First-principles data

r²SCAN+rVV10 predicts that tetragonal Cs5O2PtSe (P4/mmm, No. 123) has an energy above the hull (EAH) of 3 meV atom⁻¹, a cohesive energy (E_coh) of 3.23 eV atom⁻¹, a mass per unit volume of 4.96 g/cm³ and a spin-orbit-corrected formation energy per atom of -1.182 eV atom⁻¹.
DFT (r2SCAN) gives tetragonal Au2BaGaZn (I-4m2, No. 119) a real part ε1 of the complex permittivity for 633 nm light of -11 and an imaginary part of the relative permittivity at 633 nm of 23.
DFT (r2SCAN) gives Ca5PtGa2 (I4/mcm) a Ga–Ga nearest-neighbor distance of 2.45 Å, a NN Ca–Ga separation of 3.02 Å and a NN Ca–Pt separation of 3.16 Å.
DFT (r2SCAN) predicts that monoclinic HoO6SbSr2 (P2_1/c, No. 14) has a bulk modulus B0 of 149 GPa.
DFT (r2SCAN) predicts that orthorhombic Mg5Pt6Zn (Immm, No. 71) has a C_abs/V of a small sphere in water (400–700 nm) of 21 μm²/μm³ and a C_abs/V of a small sphere in water (700–1350 nm) of 3.8 μm²/μm³.
r²SCAN+rVV10 shifted to the HSE06 gap predicts that monoclinic Br2CsSe4Tc3 (P2_1/c, No. 14) has a calculated absorption edge offset above Eg of 0.18 eV, a direct absorption edge (α = 10 μm⁻¹) of 1.98 eV, an α at 589 nm (direct transitions only) of 4.4 per μm and an ideal solar cell efficiency for a 0.5 μm thick absorber with direct absorption only of 23.8 %.
DFT (r2SCAN) predicts that FeRhIr2 (C2/m) has a ΔEf of -0.11 eV atom⁻¹.
r²SCAN+U+rVV10 predicts that monoclinic copper(II) hydroxyfluoride (P2_1/c, No. 14) has a Vzz(Cu) of -18.7 ×10²¹ V/m², an EFG asymmetry (Cu) of 0.17, an absolute value of the nuclear quadrupole coupling constant of copper of 99.5 MHz, a highest Cu NQR frequency of 50.0 MHz, a Vzz(O) of 7.00 ×10²¹ V/m² and an EFG asymmetry (O) of 0.22.
DFT (r2SCAN) predicts that orthorhombic CdNiZr (Cmcm, No. 63) has an interband imaginary permittivity ε″ at 0.5 eV of 45, an interband imaginary permittivity ε″ at 0.75 eV of 38, an interband imaginary permittivity ε″ at 1 eV of 32, an interband imaginary permittivity ε″ at 1.25 eV of 29, an interband imaginary permittivity ε″ at 1.5 eV of 27 and an interband imaginary permittivity ε″ at 2 eV of 28.
DFT (r2SCAN) predicts that orthorhombic C3Ti2V (Immm, No. 71) has an average QTAIM charge of Ti of 1.78 e, an average QTAIM charge of V of 1.64 e and an average QTAIM charge of C of -1.73 e.
DFT (r2SCAN) gives Ni6Zn5Sn (Cmmm) a ρ × λ (worst axis) of 13.6 ×10⁻¹⁶ Ω m².
DFT (r2SCAN) predicts that rhombohedral ordered Cs0.5Li0.5GaH4 (R-3, No. 148) has a H 1s electron count per atom (filled states) of 1.2 and a mean energy of the filled hydrogen 1s states measured from the valence band edge of -1.41 eV.
DFT (r2SCAN) predicts that tetragonal distrontium rhodate (I4/mmm, No. 139) has an elastic constant C11 of 248 GPa, an elastic constant C12 of 117 GPa, an elastic constant C13 of 70.6 GPa, an elastic constant C33 of 257 GPa, an elastic constant C44 of 64.4 GPa and an elastic constant C66 of 59.3 GPa.
r²SCAN + SOC predicts that monoclinic BiPaSe4 (P2/m, No. 10) has a hole-band spin splitting of 0.00 meV, a k-linear spin-splitting coefficient of the valence band of 0.00 eV Å, a spin-splitting energy ΔE (CB) of 0.00 meV and a CB spin-splitting coefficient α of 0.00 eV Å.
DFT (r2SCAN) gives HfZrAs (P-62m) a real part ε1 of the complex permittivity for 633 nm light of -6.1 and an imaginary part of the relative permittivity at 633 nm of 37.
DFT (r2SCAN) predicts that tetragonal Au9CuMg2 (P4/mmm, No. 123) has an elastic constant C11 of 157 GPa, an elastic constant C12 of 126 GPa, an elastic constant C13 of 123 GPa, an elastic constant C33 of 159 GPa, an elastic constant C44 of 31.6 GPa and an elastic constant C66 of 33.3 GPa.